First-principles data

## monoclinic CsCrBr₂Cl₂ (space group C2/c)
DFT (PBE) results
E_form: -1.3 eV per atom

## cubic In₃TaS₄ (space group I4̄3m)
r2SCAN meta-GGA results
E_form: -0.7 eV per atom

## rhombohedral Ti₂Fe₂Co₅Al₅ (space group R3̄m)
r2SCAN meta-GGA results
E_form: -0.5 eV per atom

## tetragonal Au₂MnAl (space group P4/mmm)
r2SCAN meta-GGA results
E_form: -0.4 eV per atom

## trigonal VMnSb₂ (space group P3̄m1)
r2SCAN+rVV10 results
E_form: -0.2 eV per atom

## hexagonal La₂Rh₉B₆ (space group P6/mmm)
DFT (PBE) results
E_form: -0.6 eV per atom

## orthorhombic CsH₂AsO₄ (space group Fdd2)
r2SCAN+rVV10 results
E_form: -1.5 eV per atom

## rhombohedral ordered Cs₀.₈Rb₀.₂Br (space group R3̄m)
r2SCAN+rVV10 results
E_form: -2.0 eV per atom